Computed values

compound & symmetry & case & method & remark & result & experimental value \\
\hline
WO$_3$ & P$\bar{4}$2$_1$m & - & HSE06@PBE & - & calculated E$_g$ (direct) 2.790 eV & WO3 (P21/c): smallest direct gap 3.5 eV (direct optical gap, photoelectrochemical) \\
InGaS2 & R3m & - & MACE-MPA-0+D3(BJ) (machine-learned potential) & - & ΔE$_f$ -0.64 eV atom⁻¹ & - \\
Mo4S7Se & Cm & +1% uniaxial strain along [010] & r²SCAN+D3(BJ) & - & lattice parameter a 25.42 Å; b 3.217 Å; unit cell dimension c 5.500 Å; theoretical density 5.197 g/cm3; mean nearest-neighbour distance 2.407 Å; shortest S–neighbor distance in the first coordination shell 2.389 Å & - \\
CrTe$_2$ & - & atomically thin sheet, uniaxial ΔL/L$_0$ = +1% along the in-plane direction orthogonal to a shortest lattice vector & GGA-PBE & - & calculated energy gap 0.00 eV & - \\
cubic CdS & F$\bar{4}$3m & - & GGA-PBEsol & - & CBM effective mass 0.11 m₀ & CdS (phase not stated): electron mass 0.21 m_e (averaged effective mass) \\
SbAs$_7$ & Pm & - & PBE+D3 & doubtful & N(E) within ~0.2 eV of E$_F$ 0.096 states/eV per atom & - \\
IrCuAl6 & P-6m2 & at 3 GPa & GGA-PBE & - & volume per atom 15.2 A^3/atom & - \\
B$_5$Sb$_3$As$_2$ & Imm2 & - & GGA-PBEsol & - & hole conductivity effective mass (directional harmonic mean) 0.231 m₀ & - \\
YPb2TaO6 & P4/mmm & at 4 GPa & GGA-PBE & - & volume per atom 14.6 A^3/atom & - \\
SnGeSe2 & Pmn21 & -1.5% biaxial strain in the (010) plane & GW (G0W0 from PBE) & - & calculated E$_g$ (direct) 0.971 eV & - \\
ordered Cd$_{0.5}$Zn$_{0.5}$O & P1 & - & GGA-PBEsol & - & energy relative to the P3m1 ordering -21.64 meV/atom & - \\
RbMnB$_3$F$_{12}$ & Cm & - & r²SCAN & - & largest local magnetic moment (spin contribution) 4.660 Bohr magnetons & - \\
Pb$_2$TiSnO$_6$ & P4/mmm & - & r²SCAN & - & hole conductivity effective mass (directional harmonic mean) 0.504 m₀ & - \\
FeGa$_4$ & Im$\bar{3}$m & - & MACE-MPA-0 (machine-learned potential) & - & Poisson's ratio (Voigt–Reuss–Hill average) 0.220; longitudinal wave speed c$_L$ in a polycrystal 5.159 km s⁻¹; transverse sound velocity v$_t$ of the polycrystalline aggregate 3.092 km s⁻¹; Debye temperature from elastic constants 398.4 K & - \\
SrPbTi2O6 & I-42m & at 8 GPa & MACE-MPA-0 (machine-learned potential) & - & volume per atom 11.9 A^3/atom & - \\
AlLi & P$\bar{6}$m2 & cell parameters taken from AlZn & r²SCAN & - & calculated energy gap 0.00 eV & unstrained AlLi (NaTl type, Fd-3m): band gap 0 eV (metallic, no gap) \\
Sr$_2$FeBiO$_6$ & I4/mmm & - & PBE+U & - & largest local magnetic moment (spin contribution) 4.210 Bohr magnetons & - \\
cubic perovskite SrZrO$_3$ & - & under an applied pressure of 4.5 GPa & rigid-ion Morse (force field) & - & longitudinal wave speed c$_L$ in a polycrystal 8.054 km s⁻¹; transverse sound velocity v$_t$ of the polycrystalline aggregate 4.466 km s⁻¹; Debye temperature from elastic constants 613.8 K & - \\
PtCo$_2$Al$_6$ & P4/mmm & under an applied pressure of 8 GPa & GGA-PBEsol & - & N(E) within ~0.2 eV of E$_F$ 0.486 states/eV per atom & - \\
fcc Cu & - & - & PBE+D3(BJ) & - & N(E) within ~0.2 eV of E$_F$ 0.294 states/eV per atom; average v$_F$ 11.06 10⁵ m/s; isotropic shear modulus μ (Hill approximation) 61.94 GPa; VRH-averaged elastic modulus E 165.2 GPa; Poisson's ratio (Voigt–Reuss–Hill average) 0.333; longitudinal wave speed c$_L$ in a polycrystal 5.157 km s⁻¹ & shear modulus 48 GPa (bulk), Young's modulus 124 GPa (fcc), Poisson's ratio 0.33 (fcc, polycrystal), longitudinal speed of sound 4600 m/s (293 K) \\
ordered Ge$_{0.4}$Sn$_{0.6}$ & R$\bar{3}$m & - & GGA-PBEsol & - & calculated energy gap 0.00 eV & - \\
PdAuAg$_6$ & P4/mmm & (001) biaxial strain, ε = -2.4% & LAK & - & volume per atom 18.5 A^3/atom & - \\
SiC & P3m1 & - & r²SCAN & doubtful: it includes the strain energy of another functional's geometry & total energy with respect to the P63mc structure 1.01 meV/atom & - \\
L12 Ni$_3$Al & - & uniaxial [001] strain of +2.4%, laterally clamped & GGA-PBEsol & - & calculated energy gap 0.00 eV & unstrained Ni3Al (Cu3Au type, Pm-3m): band gap 0 eV (a metal, no gap) \\